N12-SX predicts that the (010) facet of Pb4SnS5 in C2/m, monoclinic (t_film = 8.3 Å) has a calculated Eg^dir of 1.919 eV. MVS predicts that RbAuSeS2 in C2/c, monoclinic has a calculated Eg^dir of 2.369 eV. hybrid DFT (HSE06) predicts that the (100) facet of Ba2HgSbBi in Cmc21, orthorhombic (t_film = 7.4 Å) has a calculated Eg^dir of 1.188 eV. DFT (PBEsol) gives RbLiPbCl6 in P312, trigonal a calculated Eg^dir of 1.764 eV. MS1 predicts that the (10-10) facet of Ge2Si in P-3m1, trigonal (13.7-Å-thick slab passivated with hydrogen) has a calculated Eg^dir of 1.287 eV. hybrid DFT (HSE06) gives the (100) surface of AgCuAl2S4 in I-42m (5.3 Å film) a calculated Eg^dir of 2.053 eV. hybrid DFT (HSE06) gives the (110) surface of Mg2SeTe in P4/mmm (14.3 Å film) a calculated Eg^dir of 1.772 eV. sX-LDA predicts that a (0001) film of AcAt3 (about 12 Å thick, with Br for the outermost At) has a calculated Eg^dir of 2.846 eV.